First-principles data

Compound	System	Method	Density of states within about 0.4 eV of the Fermi energy [states/eV per atom]
RuTlOCl₄	2D slab	DFT-LDA	0.475